Calculated properties

At the r2SCAN-D4//ωB97X-D3(BJ) level, dissociative electron attachment to gas-phase SeCl₂ yielding Cl⁻ and SeCl (remark: not checked against measurements) shows an Eth (thermochemical, 0 K) of -1.06 eV.

At the HSE06 (relaxed in HSE06) level, F on O's site in amorphous In-Ga oxide (In:Ga = 3:1) (at an O site originally bonded to Ga at 1.93 Å, Ga at 1.93 Å, In at 2.13 Å) (remark: a learned potential made the glass; not checked against measurements; one site in one model) shows an energy of reaction of ½F₂ with the oxygen vacancy of charge 0 to give a filled site of charge +1 (Fermi level at the bottom of the conduction band, negative if energetically favourable) of -4.43 eV and an energy of reaction of ½F₂ with the oxygen vacancy of charge +2 to give a filled site of charge +1 (Fermi level at the bottom of the conduction band, negative if energetically favourable) of -3.45 eV.